formula  symmetry  system  theory  electron affinity (EA) [eV]
HgZnTe2  R3m  (11-20) surface, 8.9 Å film  DFT-PBEsol  3.98
GaAlO3  R3c  (11-20) surface, 9.9 Å film  DFT-PBE  4.93